{"compound": "wurtzite gallium(III) nitride", "system": "Sr substituting for Ga, charge +1, spin 1, about Cs symmetry, nucleus: Ga with 4 N at 1.93 to 1.95 Å, 4.64 Å from the atom with the most spin, mean of 2 alike", "method": "DD-PBE0 on HSE06 geometries", "remark": "rough, as it's sensitive to the k-mesh; the isotropic part lacks core polarization", "isotropic ⁶⁹Ga hyperfine coupling a [MHz]": -4.70, "axial ⁶⁹Ga hyperfine coupling b (A∥ = a + 2b) [MHz]": 1.66}